PdTe2 in P-3m1 was studied in GGA-PBEsol, where its density of electronic states g(E) within roughly 0.2 eV on either side of the Fermi level equals 0.486 states/eV per atom and its Fermi-surface average of vF equals 6.676 10⁵ m/s.
TaZr2 in P6/mmm was studied in GGA-PBEsol, where its density of electronic states g(E) within roughly 0.2 eV on either side of the Fermi level equals 1.251 states/eV per atom, its Fermi-surface average of vF equals 3.279 10⁵ m/s, its G_VRH equals 37.22 GPa, its Young's modulus (Voigt–Reuss–Hill average) equals 102.0 GPa, its elastic stiffness constant C11 equals 188.5 GPa and its elastic stiffness constant C12 equals 125.8 GPa.
Within GGA-PBEsol, Ba2MgAu in P3m1 is found to have a density of electronic states g(E) within roughly 0.2 eV on either side of the Fermi level of 1.109 states/eV per atom, a G_VRH of 6.38 GPa, a Young's modulus (Voigt–Reuss–Hill average) of 16.62 GPa, an elastic stiffness constant C11 of 24.90 GPa, an elastic stiffness constant C12 of 10.64 GPa and an elastic stiffness constant C13 of 7.64 GPa.
ordered Ta1.5Nb1.5Ir in R32 was studied in HSEsol+SOC, where its density of electronic states g(E) within roughly 0.2 eV on either side of the Fermi level equals 0.325 states/eV per atom.
BaLaP2Pd2 in P-3m1 (3 GPa) was studied in r2SCAN+SOC, where its density of electronic states g(E) within roughly 0.2 eV on either side of the Fermi level equals 0.246 states/eV per atom.
Within r2SCAN+rVV10, CoNbPdSi2 in I-4m2 is found to have a density of electronic states g(E) within roughly 0.2 eV on either side of the Fermi level of 0.446 states/eV per atom, a spin polarization near the Fermi level of -10.46 % and a maximum local spin moment of 1.006 Bohr magnetons.
Ta3TiC4 in Pmmm was studied in SOGGA, where its density of electronic states g(E) within roughly 0.2 eV on either side of the Fermi level equals 0.330 states/eV per atom.
Sr6CuN in C2/m (on the lattice of Sr6AuN) was studied in r²SCAN, where its density of electronic states g(E) within roughly 0.2 eV on either side of the Fermi level equals 0.713 states/eV per atom.
Within GGA-PBEsol, F6HgNa3 in R3 (remark: doubtful: the average over energy may be far from the value at the Fermi level itself, and can even change the other way) is found to have a density of electronic states g(E) within roughly 0.2 eV on either side of the Fermi level of 1.021 states/eV per atom.
BaCuP in P6_3/mmc was studied in LDA, where its density of electronic states g(E) within roughly 0.2 eV on either side of the Fermi level equals 0.226 states/eV per atom.
N3NbTi2 in Immm was studied in GGA-PBEsol, where its density of electronic states g(E) within roughly 0.2 eV on either side of the Fermi level equals 0.405 states/eV per atom, its G_VRH equals 186.0 GPa, its Young's modulus (Voigt–Reuss–Hill average) equals 465.6 GPa, its Drude ħω_p (rms average over x, y and z) equals 7.604 eV, its bulk resistivity × MFP, directional mean equals 6.319 10⁻¹⁶ Ω m² and its Poisson's ratio (Hill) equals 0.251.
Nb2GaC in R3m was studied in rSCAN, where its density of electronic states g(E) within roughly 0.2 eV on either side of the Fermi level equals 0.382 states/eV per atom and its Fermi-surface average of vF equals 4.939 10⁵ m/s.